Computed values

InAl4BN6 (space group #8) was studied in DFT-r2SCAN, where its first-shell ⟨d⟩ at the N site equals 1.888 Å.